Sr2GeSi2 (C2/m)
functional: r2SCAN
abs. cross section per particle volume (small sphere in water, 400–700 nm): 15 μm²/μm³
abs. cross section per particle volume (small sphere in water, 700–1350 nm): 6.3 μm²/μm³

Ti2Ge3 (Cmce)
functional: r2SCAN
abs. cross section per particle volume (small sphere in water, 400–700 nm): 12 μm²/μm³
abs. cross section per particle volume (small sphere in water, 700–1350 nm): 3.8 μm²/μm³

ScHf5Ir6 (Immm)
functional: r2SCAN
abs. cross section per particle volume (small sphere in water, 400–700 nm): 13 μm²/μm³
abs. cross section per particle volume (small sphere in water, 700–1350 nm): 5.3 μm²/μm³

HfGa3 (Pm-3m)
functional: r2SCAN
abs. cross section per particle volume (small sphere in water, 400–700 nm): 14 μm²/μm³
abs. cross section per particle volume (small sphere in water, 700–1350 nm): 2.7 μm²/μm³

Sm3Tl5 (Cmcm)
functional: r2SCAN
abs. cross section per particle volume (small sphere in water, 400–700 nm): 15 μm²/μm³
abs. cross section per particle volume (small sphere in water, 700–1350 nm): 4.6 μm²/μm³

ordered Ta2Sn0.5Ge0.5C (P-6m2)
functional: r2SCAN
abs. cross section per particle volume (small sphere in water, 400–700 nm): 15 μm²/μm³
abs. cross section per particle volume (small sphere in water, 700–1350 nm): 4.6 μm²/μm³

HfCo2Pd (P4/mmm)
functional: r2SCAN
abs. cross section per particle volume (small sphere in water, 400–700 nm): 8.2 μm²/μm³
abs. cross section per particle volume (small sphere in water, 700–1350 nm): 3.3 μm²/μm³

HoRh2B2C (I4/mmm)
functional: r2SCAN
abs. cross section per particle volume (small sphere in water, 400–700 nm): 16 μm²/μm³
abs. cross section per particle volume (small sphere in water, 700–1350 nm): 6.5 μm²/μm³

AuNb2Se6 (C2/m)
functional: r2SCAN+rVV10
abs. cross section per particle volume (small sphere in water, 400–700 nm): 10 μm²/μm³
abs. cross section per particle volume (small sphere in water, 700–1350 nm): 5.4 μm²/μm³

ordered MgRh2Sn0.5Ge0.5 (P4/mmm)
functional: r2SCAN
abs. cross section per particle volume (small sphere in water, 400–700 nm): 17 μm²/μm³
abs. cross section per particle volume (small sphere in water, 700–1350 nm): 6.9 μm²/μm³

MnCo3 (Fm-3m)
functional: r2SCAN
abs. cross section per particle volume (small sphere in water, 400–700 nm): 17 μm²/μm³
abs. cross section per particle volume (small sphere in water, 700–1350 nm): 4.1 μm²/μm³

TiNi6Sn (P4/mmm)
functional: r2SCAN
abs. cross section per particle volume (small sphere in water, 400–700 nm): 13 μm²/μm³
abs. cross section per particle volume (small sphere in water, 700–1350 nm): 2.5 μm²/μm³

LaMnNiSi2 (I-4m2)
functional: r2SCAN
abs. cross section per particle volume (small sphere in water, 400–700 nm): 15 μm²/μm³
abs. cross section per particle volume (small sphere in water, 700–1350 nm): 6.4 μm²/μm³

PrPt (Cmcm)
functional: r2SCAN
abs. cross section per particle volume (small sphere in water, 400–700 nm): 14 μm²/μm³
abs. cross section per particle volume (small sphere in water, 700–1350 nm): 9.7 μm²/μm³

Zr2GaN (P6_3/mmc)
functional: r2SCAN
abs. cross section per particle volume (small sphere in water, 400–700 nm): 14 μm²/μm³
abs. cross section per particle volume (small sphere in water, 700–1350 nm): 5.1 μm²/μm³

Cu5Au6Ga (Immm)
functional: r2SCAN
abs. cross section per particle volume (small sphere in water, 400–700 nm): 29 μm²/μm³
abs. cross section per particle volume (small sphere in water, 700–1350 nm): 1.1 μm²/μm³

SrLa8Co4 (I4/m)
functional: r2SCAN
abs. cross section per particle volume (small sphere in water, 400–700 nm): 17 μm²/μm³
abs. cross section per particle volume (small sphere in water, 700–1350 nm): 5.3 μm²/μm³

AgInBi (Immm)
functional: r2SCAN+rVV10
abs. cross section per particle volume (small sphere in water, 400–700 nm): 11 μm²/μm³
abs. cross section per particle volume (small sphere in water, 700–1350 nm): 2.5 μm²/μm³

HfNi4B4 (P42/nmc)
functional: r2SCAN
abs. cross section per particle volume (small sphere in water, 400–700 nm): 19 μm²/μm³
abs. cross section per particle volume (small sphere in water, 700–1350 nm): 5.9 μm²/μm³

TiNi4Pt (P6/mmm)
functional: r2SCAN
abs. cross section per particle volume (small sphere in water, 400–700 nm): 9.2 μm²/μm³
abs. cross section per particle volume (small sphere in water, 700–1350 nm): 2.9 μm²/μm³

La2RuCu3 (Cm)
functional: r2SCAN
abs. cross section per particle volume (small sphere in water, 400–700 nm): 14 μm²/μm³
abs. cross section per particle volume (small sphere in water, 700–1350 nm): 4.1 μm²/μm³

CaY5Pd6 (Immm)
functional: r2SCAN
abs. cross section per particle volume (small sphere in water, 400–700 nm): 34 μm²/μm³
abs. cross section per particle volume (small sphere in water, 700–1350 nm): 7.5 μm²/μm³

BaRh12P6 (R-3m)
functional: r2SCAN
abs. cross section per particle volume (small sphere in water, 400–700 nm): 14 μm²/μm³
abs. cross section per particle volume (small sphere in water, 700–1350 nm): 6.2 μm²/μm³

Ba2Ag4Au3In (P-4m2)
functional: r2SCAN
abs. cross section per particle volume (small sphere in water, 400–700 nm): 35 μm²/μm³
abs. cross section per particle volume (small sphere in water, 700–1350 nm): 4.7 μm²/μm³